{"compound": "H₂O* + F* → HF* + OH* on Mo(110) (10.7 F/nm² precoverage)", "system": "supercell area of 1.12 nm²", "method": "harmonic transition-state theory on optB88-vdW//rev-vdW-DF2", "remark": "the same calculation in rev-vdW-DF2 missed its lab check on clean surfaces' barriers; an adsorbed state may be short-lived; the layer has a lower arrangement that the search missed; the layer rearranges into a higher form than its reference, and a lower one may exist", "log10 of the backward rate constant in s⁻¹ (300 °C, per site at unit coverages)": 10.3}
{"compound": "Rh (rhodium metal)", "space_group": "Fm-3m", "system": "γ-line for a rigid shift of 1/6[11-2] on the (111) plane, 3% compressive strain normal to the plane, including the work done against the constant normal stress", "method": "LDA on r2SCAN geometries", "remark": "not checked against measurements", "unstable stacking fault energy (relaxed only along the normal) [mJ/m²]": 656, "fault energy after the whole slip (relaxed only along the normal) [mJ/m²]": 231}
{"compound": "pseudomorphic Fe on the bare Ti-face of TiN(111)", "system": "2 atomic layers", "method": "r2SCAN+rVV10", "remark": "the slab's magnetism may be an artefact", "work function [eV]": 3.85, "shortest distance from the first layer to substrate Ti [Å]": 2.71, "Bader charge per atom of the first layer [e]": -0.48, "magnitude of the top layer's Hirshfeld spin moment per atom [μB]": 3.21, "top layer's d-band centre relative to the Fermi level [eV]": -1.21}
{"compound": "neon–niobium neutral-atom pair in isolation", "system": "vs. E_cm, classical scattering on the repulsive part of V(r), lowest state found", "method": "scalar-relativistic Hartree-Fock", "remark": "not checked against measurements", "momentum-transfer cross section (at 100 eV) [Å²]": 3.15, "momentum-transfer cross section (at 300 eV) [Å²]": 1.78, "momentum-transfer cross section (at 1000 eV) [Å²]": 0.903, "momentum-transfer cross section (at 3000 eV) [Å²]": 0.413}